Computed values

[r²SCAN molecular dynamics] clean amorphous HfO₂ after replacing O with 2 Cl at 7.5 nm⁻², recoil ejection of HfCl3 from the surface, HfCl₃ launched as a whole along the outward normal, its Hf having 3 bonds to surface Cl and lying 1.39 Å below the outermost atom, 1.19 nm² surface cell, T = 0 K (remark: not checked against measurements; a learned potential made the glass): estimated asymptotic outward kinetic energy of HfCl₄ for an initial recoil energy of 4.456 eV = 0.82 eV, estimated asymptotic outward kinetic energy of HfCl₄ for an initial recoil energy of 4.612 eV = 1.19 eV, estimated asymptotic outward kinetic energy of HfCl₄ for an initial recoil energy of 5.29 eV = 2.25 eV, estimated asymptotic outward kinetic energy of HfCl₄ for an initial recoil energy of 5.581 eV = 2.73 eV, estimated asymptotic outward kinetic energy of HfCl₄ for an initial recoil energy of 9.302 eV = 6.78 eV